AlBaCa2 (Cmcm); HSE06; B0: 20 GPa
LiPt4Sc5 (P4/mmm); MACE-MPA-0 (machine-learned potential); B0: 86 GPa
BaO6SrTa2 (P4/mmm); MACE-MPA-0 (machine-learned potential); B0: 171 GPa
Co2Fe5Ni5 (C2/m); SevenNet-0 (machine-learned potential); B0: 143 GPa
KRbSeZn (F-43m), on the lattice of RbKZnTe; r2SCAN; B0: 9 GPa
AlBa2Bi5 (I4mm); PET-OMat-S (machine-learned potential); B0: 33 GPa
Au3Cu (I4/mmm); PBEsol; B0: 173 GPa
Hf2MoPt (P4/mmm); PET-OMAD-S (machine-learned potential); B0: 170 GPa
Ca2LaNbO6 (P21/c); MACE-MPA-0 (machine-learned potential); B0: 122 GPa
MnOTe2Y (C2/m); PET-OMat-S (machine-learned potential); B0: 53 GPa
Cd5MgS4Te2 (P3m1); BEEF-vdW; B0: 42 GPa
PdTa4 (I4/m); PET-OMat-S (machine-learned potential); B0: 193 GPa